{"formula": "cyclo[CH2CH2CH2CH2CH2CH2CH2CH2] adsorbed on Pt(111)", "xc": "detailed balance with unit sticking on rev-vdW-DF2", "remark": "this method missed its lab check on binding energies", "log10 of the desorption rate constant in s⁻¹ (200 °C)": 7.6, "log10 of the desorption rate constant in s⁻¹ (300 °C)": 9.2, "log10 of the desorption rate constant in s⁻¹ (400 °C)": 10.2}
{"formula": "HF* on Al-terminated D0₂₃ (tI16) ZrAl₃(110)", "xc": "detailed balance with unit sticking on r2SCAN+rVV10//rev-vdW-DF2", "remark": "the same calculation in rev-vdW-DF2 missed its lab check on binding energies; some starts fell apart, so it may be short-lived", "log10 of the desorption rate constant in s⁻¹ (200 °C)": 11.2, "log10 of the desorption rate constant in s⁻¹ (300 °C)": 11.7, "log10 of the desorption rate constant in s⁻¹ (400 °C)": 12.1}
{"formula": "CH3C(CH2)CH3 adsorbed on Ni(111)", "xc": "detailed balance with unit sticking on r2SCAN+rVV10//rev-vdW-DF2", "remark": "the same calculation in rev-vdW-DF2 missed its lab check on binding energies", "log10 of the desorption rate constant in s⁻¹ (200 °C)": 3.3, "log10 of the desorption rate constant in s⁻¹ (300 °C)": 5.8, "log10 of the desorption rate constant in s⁻¹ (400 °C)": 7.5}
{"formula": "RuO₃ on Al/Ru-terminated RuAl(110)", "xc": "detailed balance with unit sticking on optB88-vdW//rev-vdW-DF2", "remark": "the same calculation in rev-vdW-DF2 missed its lab check on binding energies; some starts fell apart, so it may be short-lived", "log10 of the desorption rate constant in s⁻¹ (200 °C)": -39.3, "log10 of the desorption rate constant in s⁻¹ (300 °C)": -29.4, "log10 of the desorption rate constant in s⁻¹ (400 °C)": -22.4}
{"formula": "cyclo-CH(SiH₃)CHCHCHCH adsorption structure on Ti₅Si₃(0001) with Si/Ti surface termination", "xc": "detailed balance with unit sticking on RPBE//rev-vdW-DF2", "remark": "the same calculation in rev-vdW-DF2 missed its lab check on binding energies; the program warned about an electronic state; some starts fell apart, so it may be short-lived", "log10 of the desorption rate constant in s⁻¹ (200 °C)": 1.1, "log10 of the desorption rate constant in s⁻¹ (300 °C)": 4.0, "log10 of the desorption rate constant in s⁻¹ (400 °C)": 6.1}
{"formula": "C₂H₆ on Al/Cu-terminated η2-CuAl(001) (axis setting b < c < a)", "xc": "detailed balance with unit sticking on r2SCAN+rVV10//rev-vdW-DF2", "remark": "the same calculation in rev-vdW-DF2 missed its lab check on binding energies", "log10 of the desorption rate constant in s⁻¹ (200 °C)": 11.5, "log10 of the desorption rate constant in s⁻¹ (300 °C)": 11.8, "log10 of the desorption rate constant in s⁻¹ (400 °C)": 12.0}
{"formula": "MoO₂I on the Mo/Si-terminated (110) surface of tetragonal MoSi₂", "xc": "detailed balance with unit sticking on rev-vdW-DF2", "remark": "this method missed its lab check on binding energies", "log10 of the desorption rate constant in s⁻¹ (200 °C)": -32.9, "log10 of the desorption rate constant in s⁻¹ (300 °C)": -23.9, "log10 of the desorption rate constant in s⁻¹ (400 °C)": -17.6}
{"formula": "cyclic CH₂CH₂CH₂CH₂CH₂CH₂ adsorbed on the Ir(100) surface", "xc": "detailed balance with unit sticking on optB88-vdW//rev-vdW-DF2", "remark": "the same calculation in rev-vdW-DF2 missed its lab check on binding energies", "log10 of the desorption rate constant in s⁻¹ (200 °C)": 6.5, "log10 of the desorption rate constant in s⁻¹ (300 °C)": 8.1, "log10 of the desorption rate constant in s⁻¹ (400 °C)": 9.1}